{"formula": "amorphous indium-gallium oxide (2:1 In:Ga)", "case": "O atom (bonded to 2 In and 1 Ga; 3.76 Å from the defect) at interstitial H (charge -1; as H on metal; nearest metals In at 1.9 Å, In at 1.9 Å, Ga at 2.3 Å, In at 3.2 Å and Ga at 3.3 Å)", "xc": "r²SCAN", "remark": "not checked against measurements; a learned potential made the glass; usually not the lowest form at this charge; without the cell's charged background, about 0.2 eV higher per unit of positive charge; with the core hole its sign may differ", "O 1s XPS binding energy shift (initial-state approximation) referenced to the mean of all O sites in the defect-free film [eV]": 0.03, "O 1s binding energy shift in the initial-state approximation, relative to the same atom without the defect [eV]": -0.22}
{"formula": "amorphous InGaZnO_x (In/Ga/Zn molar ratio 2/1/2)", "case": "O atom (bonded to 3 In; 3.18 Å from the defect) at an O vacancy (charge 0; the missing O was bonded to 2 Ga and 1 Zn; nearest metals Ga at 1.3 Å, Zn at 1.9 Å, Ga at 2.7 Å, Zn at 2.8 Å and In at 3.4 Å)", "xc": "r²SCAN", "remark": "not checked against measurements; a learned potential made the glass; includes a lasting rearrangement of the glass; with the core hole its sign may differ", "O 1s XPS binding energy shift (initial-state approximation) referenced to the mean of all O sites in the defect-free film [eV]": -0.27, "O 1s binding energy shift in the initial-state approximation, relative to the same atom without the defect [eV]": 0.22}
{"formula": "amorphous InGaZnO_x (In/Ga/Zn molar ratio 3/1/1)", "case": "O atom (bonded to 3 In and 1 Ga; 3.40 Å from the defect) at an O vacancy with one H 3.4 Å away (charge -1; as H on metal; the missing O was bonded to 2 In, 1 Ga and 1 Zn; the metals nearest to the vacant site are In at 1.9 Å, In at 1.9 Å, In at 2.5 Å, Zn at 2.5 Å and Ga at 3.3 Å)", "xc": "r²SCAN", "remark": "not checked against measurements; a learned potential made the glass; metals trap two of the electrons, and in HSE06 such forms are almost never as stable as charge +1; without the cell's charged background, about 0.2 eV higher per unit of positive charge; with the core hole its sign may differ", "O 1s XPS binding energy shift (initial-state approximation) referenced to the mean of all O sites in the defect-free film [eV]": 0.04, "O 1s binding energy shift in the initial-state approximation, relative to the same atom without the defect [eV]": -0.11}
{"formula": "amorphous InGaZnO4", "case": "O atom (bonded to 1 In, 1 Ga and 1 Zn; 2.69 Å from the defect) at an O vacancy (charge +2; the missing O was bonded to 3 In; nearest metals In at 2.1 Å, In at 2.2 Å, In at 2.4 Å, Ga at 3.2 Å and In at 3.3 Å)", "xc": "r²SCAN", "remark": "not checked against measurements; a learned potential made the glass; without the cell's charged background, about 0.2 eV higher per unit of positive charge; with the core hole its sign may differ", "O 1s XPS binding energy shift (initial-state approximation) referenced to the mean of all O sites in the defect-free film [eV]": 0.53, "O 1s binding energy shift in the initial-state approximation, relative to the same atom without the defect [eV]": 0.67}
{"formula": "amorphous indium-zinc oxide (5:1 In:Zn)", "case": "O atom (bonded to 3 In; 3.68 Å from the defect) at interstitial H (charge -1; as H on metal; nearest metals In at 1.9 Å, In at 1.9 Å, In at 2.3 Å, In at 3.0 Å and Zn at 3.6 Å)", "xc": "r²SCAN", "remark": "not checked against measurements; a learned potential made the glass; usually not the lowest form at this charge; without the cell's charged background, about 0.2 eV higher per unit of positive charge; with the core hole its sign may differ", "O 1s XPS binding energy shift (initial-state approximation) referenced to the mean of all O sites in the defect-free film [eV]": -0.21, "O 1s binding energy shift in the initial-state approximation, relative to the same atom without the defect [eV]": 0.09}
{"formula": "amorphous InGaZnO_x (In/Ga/Zn molar ratio 2/1/3)", "case": "O atom (bonded to 3 In; 3.31 Å from the defect) at an O vacancy (charge +2; the missing O was bonded to 2 In and 2 Zn; nearest metals In at 2.4 Å, In at 2.4 Å, Zn at 2.6 Å, Zn at 3.4 Å and Zn at 3.5 Å)", "xc": "r²SCAN", "remark": "not checked against measurements; a learned potential made the glass; without the cell's charged background, about 0.2 eV higher per unit of positive charge; with the core hole its sign may differ", "O 1s XPS binding energy shift (initial-state approximation) referenced to the mean of all O sites in the defect-free film [eV]": 0.28, "O 1s binding energy shift in the initial-state approximation, relative to the same atom without the defect [eV]": 0.48}
{"formula": "amorphous indium-gallium oxide (1:2 In:Ga)", "case": "O atom (bonded to 2 In and 1 Ga; 3.56 Å from the defect) at an O vacancy (charge +2; the missing O was bonded to 2 In and 1 Ga; nearest metals In at 2.1 Å, Ga at 2.2 Å, In at 2.5 Å, In at 2.9 Å and In at 3.1 Å)", "xc": "r²SCAN", "remark": "not checked against measurements; a learned potential made the glass; includes a lasting rearrangement of the glass; without the cell's charged background, about 0.2 eV higher per unit of positive charge; with the core hole its sign may differ", "O 1s XPS binding energy shift (initial-state approximation) referenced to the mean of all O sites in the defect-free film [eV]": -0.22, "O 1s binding energy shift in the initial-state approximation, relative to the same atom without the defect [eV]": -0.08}
{"formula": "amorphous Ga-Zn oxide (Ga:Zn = 1:2)", "case": "O atom (bonded to 1 Ga and 2 Zn; 3.66 Å from the defect) at an O vacancy (charge 0; the missing O was bonded to 1 Ga and 3 Zn; nearest metals Zn at 1.5 Å, Ga at 1.7 Å, Zn at 2.2 Å, Zn at 2.2 Å and Zn at 3.3 Å)", "xc": "r²SCAN", "remark": "not checked against measurements; a learned potential made the glass; with the core hole its sign may differ", "O 1s XPS binding energy shift (initial-state approximation) referenced to the mean of all O sites in the defect-free film [eV]": -0.29, "O 1s binding energy shift in the initial-state approximation, relative to the same atom without the defect [eV]": 0.12}
{"formula": "amorphous Ga2O3", "case": "O atom (bonded to 3 Ga; 3.53 Å from the defect) (the lower in shift of 2 such) at interstitial H (charge -1; as a hydroxyl; nearest metals Ga at 2.4 Å, Ga at 2.4 Å, Ga at 2.5 Å, Ga at 3.0 Å and Ga at 3.2 Å)", "xc": "r²SCAN", "remark": "not checked against measurements; a learned potential made the glass; metals trap two of the electrons; without the cell's charged background, about 0.2 eV higher per unit of positive charge; with the core hole its sign may differ", "O 1s XPS binding energy shift (initial-state approximation) referenced to the mean of all O sites in the defect-free film [eV]": -0.32, "O 1s binding energy shift in the initial-state approximation, relative to the same atom without the defect [eV]": -0.05}
{"formula": "amorphous InGaZnO_x (In/Ga/Zn molar ratio 1/4/1)", "case": "O atom (bonded to 2 Ga and 1 Zn; 3.47 Å from the defect) at interstitial H (charge +1; as a hydroxyl; nearest metals Zn at 2.4 Å, In at 2.7 Å, In at 2.8 Å, Zn at 2.9 Å and Ga at 3.2 Å)", "xc": "r²SCAN", "remark": "not checked against measurements; a learned potential made the glass; without the cell's charged background, about 0.2 eV higher per unit of positive charge; with the core hole its sign may differ", "O 1s XPS binding energy shift (initial-state approximation) referenced to the mean of all O sites in the defect-free film [eV]": -0.23, "O 1s binding energy shift in the initial-state approximation, relative to the same atom without the defect [eV]": 0.07}
{"formula": "amorphous indium-zinc oxide (2:1 In:Zn)", "case": "O atom (bonded to 2 In and 2 Zn; 3.71 Å from the defect) at interstitial H (charge -1; as a hydroxyl; nearest metals Zn at 2.5 Å, In at 2.5 Å, Zn at 2.5 Å, In at 2.9 Å and Zn at 3.1 Å)", "xc": "r²SCAN", "remark": "not checked against measurements; a learned potential made the glass; it may ionize in a larger cell; metals trap two of the electrons, and in HSE06 such forms are almost never as stable as charge +1; without the cell's charged background, about 0.2 eV higher per unit of positive charge; with the core hole its sign may differ", "O 1s XPS binding energy shift (initial-state approximation) referenced to the mean of all O sites in the defect-free film [eV]": 0.06, "O 1s binding energy shift in the initial-state approximation, relative to the same atom without the defect [eV]": 0.14}
{"formula": "amorphous InGaZnO_x (In/Ga/Zn molar ratio 5/1/6)", "case": "O atom (bonded to 3 In and 1 Zn; 3.71 Å from the defect) at interstitial H (charge -1; as a hydroxyl; nearest metals Zn at 2.4 Å, In at 2.4 Å, Zn at 2.4 Å, In at 2.5 Å and Zn at 2.9 Å)", "xc": "r²SCAN", "remark": "not checked against measurements; a learned potential made the glass; the structure isn't a minimum in HSE06; it may ionize in a larger cell; metals trap two of the electrons, and in HSE06 such forms are almost never as stable as charge +1; without the cell's charged background, about 0.2 eV higher per unit of positive charge; with the core hole its sign may differ", "O 1s XPS binding energy shift (initial-state approximation) referenced to the mean of all O sites in the defect-free film [eV]": 0.16, "O 1s binding energy shift in the initial-state approximation, relative to the same atom without the defect [eV]": 0.18}
{"formula": "amorphous In-Ga oxide (In:Ga = 1:5)", "case": "O atom (bonded to 3 Ga; 3.05 Å from the defect) at interstitial H (charge -1; as a hydroxyl; nearest metals Ga at 2.3 Å, Ga at 2.6 Å, In at 2.7 Å, Ga at 2.8 Å and Ga at 3.1 Å)", "xc": "r²SCAN", "remark": "not checked against measurements; a learned potential made the glass; metals trap two of the electrons, and in HSE06 such forms are almost never as stable as charge +1; without the cell's charged background, about 0.2 eV higher per unit of positive charge; with the core hole its sign may differ", "O 1s XPS binding energy shift (initial-state approximation) referenced to the mean of all O sites in the defect-free film [eV]": 0.65, "O 1s binding energy shift in the initial-state approximation, relative to the same atom without the defect [eV]": 0.13}
{"formula": "amorphous indium-zinc oxide (1:2 In:Zn)", "case": "O atom (bonded to 4 In; 3.97 Å from the defect) at an O vacancy holding one H (charge +1; as H on metal; the missing O was bonded to 2 In and 2 Zn; nearest metals Zn at 1.9 Å, In at 2.0 Å, Zn at 2.3 Å, In at 2.4 Å and Zn at 3.3 Å)", "xc": "r²SCAN", "remark": "not checked against measurements; a learned potential made the glass; without the cell's charged background, about 0.2 eV higher per unit of positive charge; with the core hole its sign may differ", "O 1s XPS binding energy shift (initial-state approximation) referenced to the mean of all O sites in the defect-free film [eV]": -0.33, "O 1s binding energy shift in the initial-state approximation, relative to the same atom without the defect [eV]": 0.03}
{"formula": "amorphous InGaZnO_x (In/Ga/Zn molar ratio 3/2/1)", "case": "O atom (bonded to 1 In and 2 Ga; to 2 In and 2 Ga without the defect; 2.40 Å from the defect) at an O vacancy (charge +2; the missing O was bonded to 3 In and 1 Ga; nearest metals In at 2.3 Å, In at 2.4 Å, Ga at 2.4 Å, In at 2.5 Å and Ga at 3.7 Å)", "xc": "r²SCAN", "remark": "not checked against measurements; a learned potential made the glass; without the cell's charged background, about 0.2 eV higher per unit of positive charge; with the core hole its sign may differ", "O 1s XPS binding energy shift (initial-state approximation) referenced to the mean of all O sites in the defect-free film [eV]": 0.83, "O 1s binding energy shift in the initial-state approximation, relative to the same atom without the defect [eV]": 0.49}
{"formula": "amorphous Ga-Zn oxide (Ga:Zn = 1:5)", "case": "O vacancy (charge +2)", "xc": "r²SCAN", "remark": "not checked against measurements; a learned potential made the glass; without the cell's charged background, about 0.2 eV higher per unit of positive charge; with the core hole its sign may differ; some sites include a lasting rearrangement of the glass", "O 1s core-level shift ΔEB in the initial-state approximation, averaged over all O within 4 Å of the defect and referenced to those atoms without the defect (mean value for 29 sites) [eV]": 0.21, "initial-state O 1s BE shift (avg. over O within 4 Å of the defect vs. same atoms without it, min. of 29 sites) [eV]": -0.09, "highest of 29 per-site averages of the initial-state O 1s XPS binding energy shift for oxygen within 4 Å of the defect, with respect to the same atoms in its absence [eV]": 0.39}